* wurtzite AlN co-doped with Zn (8.33% of cation sites) and Si (8.33% of cation sites), (0001) film, equibiaxial strain +1%, one SQS realization, cell contents Al40Zn4Si4N48: DFT (PBEsol) (remark: the same calculation in HSE06 missed its lab check) calculated bandgap energy (counting any defect levels) 3.06 eV
* monoclinic (P21/c) ZrO2 with uncompensated vacancies on 1.56% of the O sites, clamped to the polar phase's (001) plane at +2% biaxial strain, in its own lowest orientation, Zr32O63 cell: HSE06 on r2SCAN+rVV10 geometries (remark: not checked against measurements) calculated bandgap energy (counting any defect levels) 2.24 eV
* rock-salt Al0.75Sc0.25N doped with 8.33 at.% Gd (cation basis), fully relaxed, single Al32Sc12Gd4N48 SQS: DFT (PBEsol) (remark: the same calculation in HSE06 missed its lab check; 4f levels left out) calculated bandgap energy (counting any defect levels) 0.95 eV
* perovskite CaTiO3 with 1 Ti replaced by Hf in a supercell of 8 formula units, P1, fully optimized at zero pressure: DD-PBE0 on r2SCAN+rVV10 geometries (remark: not checked against measurements) calculated bandgap energy 4.08 eV
* ZrO2 in the antipolar Pbca structure with a cation-site Ti doping level of 6.25%, coherent with the (001) plane of the polar phase at +3% biaxial strain, in its own most stable orientation, one SQS supercell (Zr30Ti2O64): HSE06 on r2SCAN+rVV10 geometries (remark: not checked against measurements) calculated bandgap energy (counting any defect levels) 4.54 eV
* monoclinic (P21/c) ZrO2 with Gd on 12.5% of the cation sites, Ce on 6.25% of the cation sites and compensating vacancies on 3.12% of the O sites, stress-free, one quasi-random Zr26Gd4Ce2O62 cell: DFT-LDA (remark: not checked against measurements; 4f levels left out) calculated bandgap energy (counting any defect levels) 1.99 eV
* polar o-ZrO2 with 6.25% of the cations replaced by Sc and 1.56% of the O sites left vacant as compensation, (001) film, equibiaxial strain -2%, one SQS realization, cell contents Zr30Sc2O63: HSE06 on r2SCAN+rVV10 geometries (remark: not checked against measurements) calculated bandgap energy (counting any defect levels) 4.91 eV
* polar orthorhombic (Pca21) Hf0.75Zr0.25O2 with uncompensated vacancies on 3.12% of the O sites, stress-free, one quasi-random Hf24Zr8O62 cell: hybrid DFT (HSE06) (remark: not checked against measurements) calculated bandgap energy (counting any defect levels) 2.21 eV
* BaZrO3 perovskite, coherently strained (110) film, biaxial ε∥ = 0%, C2/c symmetry: HSE06 on r2SCAN+rVV10 geometries (remark: not checked against measurements; its symmetry isn't settled) calculated bandgap energy 4.75 eV
* rutile-phase TiO2, coherently strained (111) film, biaxial ε∥ = +2%, C2/c symmetry: DFT-LDA (remark: not checked against measurements; functionals give different space groups) calculated bandgap energy 1.86 eV
* a 4-layer stack of MoSe2 in AbA BcB CbC AcA stacking, sites lettered from the bottom, anions in capitals: rev-vdW-DF2 (remark: not checked against measurements) calculated bandgap energy 0.94 eV
* Lu+Ta co-substituted ZrO2 with the tetragonal P42/nmc structure (cation-site fractions: 6.25% Lu, 6.25% Ta), fully relaxed, single Zr28Lu2Ta2O64 SQS: DFT-LDA (remark: not checked against measurements) calculated bandgap energy (counting any defect levels) 3.57 eV
* wurtzite-type Al0.75Sc0.25N containing Si at 12.5% of cation sites and charge-balancing cation vacancies at 4.17% of cation sites, fully relaxed, single Al28Sc12Si6N48 SQS: HSE06 on r2SCAN+rVV10 geometries (remark: this method missed its lab check) calculated bandgap energy (counting any defect levels) 3.74 eV
* wurtzite Al0.75Sc0.25N co-doped with Mg (8.33% of cation sites) and Ti (8.33% of cation sites), fully relaxed, single Al28Sc12Ti4Mg4N48 SQS: hybrid DFT (HSE06) (remark: this method missed its lab check) calculated bandgap energy (counting any defect levels) 3.19 eV
* monoclinic (P21/c) HfO2 with In on 6.25% of the cation sites and Ta on 6.25% of the cation sites, stress-free, one quasi-random Hf28In2Ta2O64 cell: DFT (r2SCAN) (remark: not checked against measurements) calculated bandgap energy (counting any defect levels) 4.10 eV
* wurtzite Al0.75Sc0.25N with Gd on 2.08% of the cation sites, stress-free, one quasi-random Al35Sc12GdN48 cell, lowest unconstrained path found for polarization reversal in 48 formula units: HSE06 on r2SCAN+rVV10 geometries (remark: 4f levels left out) calculated bandgap energy (at the transition state) 4.19 eV
* perovskite SrTiO3 with 1 Ba for Sr in 4 formula units, (111) film at -2% biaxial strain, space group Pm: DD-PBE0 on r2SCAN+rVV10 geometries (remark: not checked against measurements; for one orientation of the dopants) calculated bandgap energy 3.28 eV
* polar o-Hf0.5Zr0.5O2 with 6.25% of the cations replaced by Sc and 1.56% of the O sites left vacant as compensation, film orientation (111), biaxial strain -2%, one Hf15Zr15Sc2O63 SQS, switching path: uniform, via tetragonal: HSE06 on r2SCAN+rVV10 geometries calculated bandgap energy (at the transition state) 5.50 eV
* zinc blende AlN co-doped with 16.7% Li and 16.7% V on the cation sites, fully relaxed, single Al32Li8V8N48 SQS: HSE06 on r2SCAN+rVV10 geometries (remark: this method missed its lab check; an electronic state is unsure) calculated bandgap energy (counting any defect levels) 0.82 eV
* polar Pca2₁ phase of Hf0.5Zr0.5O2 with 6.25 cat.% Ti, (001) film, equibiaxial strain 0%, one SQS realization, cell contents Hf15Zr15Ti2O64: HSE06 on r2SCAN+rVV10 geometries (remark: not checked against measurements) calculated bandgap energy (counting any defect levels) 4.68 eV
* perovskite SrTiO3 with 1 La for Sr and 1 Al for Ti in 4 formula units, lowest arrangement found, (001) film at +3% biaxial strain, space group P1: DFT-LDA (remark: not checked against measurements; for one orientation of the dopants) calculated bandgap energy 2.18 eV
* wurtzite AlN co-doped with Zn (4.17% of cation sites) and Zr (4.17% of cation sites), fully relaxed, single Al44Zn2Zr2N48 SQS: HSE06 on r2SCAN+rVV10 geometries (remark: this method missed its lab check) calculated bandgap energy (counting any defect levels) 4.84 eV
* P21/c monoclinic phase of Hf0.5Zr0.5O2 with Sm dopants at 18.8% of cation sites and charge-neutralizing O vacancies at 4.69% of sites, fully relaxed, single Hf13Zr13Sm6O61 SQS: hybrid DFT (HSE06) (remark: not checked against measurements; 4f levels left out) calculated bandgap energy (counting any defect levels) 5.34 eV
* Lu+Ta co-substituted HfO2 with the tetragonal P42/nmc structure (cation-site fractions: 12.5% Lu, 12.5% Ta), fully relaxed, single Hf24Lu4Ta4O64 SQS: DFT (r2SCAN) (remark: not checked against measurements) calculated bandgap energy (counting any defect levels) 4.20 eV
* monolayer of BN atop a polar Ga2Se3 monolayer isostructural with α-In2Se3, √7×√7 on √3×√3 cells, rotated by 11°, the polar layer strained to fit, the polar layer's dipole away from BN, which lies on its sixfold side: rev-vdW-DF2 with spin-orbit coupling (remark: not checked against measurements) calculated bandgap energy 0.87 eV
* monoclinic P21/c ZrO2, coherent with the (111) plane of the polar phase at -3% biaxial strain, in its own most stable orientation: HSE06 on r2SCAN+rVV10 geometries (remark: not checked against measurements) calculated bandgap energy 5.53 eV
* layered hexagonal (held flat) AlN with In on 8.33% of the cation sites, clamped to the wurtzite phase's (0001) plane at -3% biaxial strain, one quasi-random Al44In4N48 cell: DFT-LDA (remark: the same calculation in HSE06 missed its lab check) calculated bandgap energy (counting any defect levels) 3.22 eV
* layered hexagonal (held flat) Al0.67Sc0.33N with B on 8.33% of the cation sites, clamped to the wurtzite phase's (0001) plane at +1% biaxial strain, one quasi-random Al28Sc16B4N48 cell: r2SCAN+rVV10 (remark: the same calculation in HSE06 missed its lab check) calculated bandgap energy (counting any defect levels) 1.85 eV
* polar o-Hf0.5Zr0.5O2 with 3.12% of the cations replaced by Be and 1.56% of the O sites left vacant as compensation, (111) film, equibiaxial strain 0%, one SQS realization, cell contents Zr16Hf15BeO63: HSE06 on r2SCAN+rVV10 geometries (remark: not checked against measurements) calculated bandgap energy (counting any defect levels) 5.44 eV
* monoclinic (P21/c) ZrO2 with Gd on 6.25% of the cation sites, Ce on 3.12% of the cation sites and compensating vacancies on 1.56% of the O sites, stress-free, one quasi-random Zr29Gd2CeO63 cell: hybrid DFT (HSE06) (remark: not checked against measurements; 4f levels left out) calculated bandgap energy (counting any defect levels) 3.79 eV
* perovskite SrHfO3, (001) film at 0% biaxial strain, space group Pnma: HSE06 on r2SCAN+rVV10 geometries (remark: not checked against measurements) calculated bandgap energy 5.85 eV
* polar orthorhombic (Pca21) HfO2 with Se on 6.25% of the anion sites, uniform P → −P switching, O through the cation planes via Pbcm, unstressed Hf32O60Se4 cell: HSE06 on r2SCAN+rVV10 geometries calculated bandgap energy (at the transition state) 3.19 eV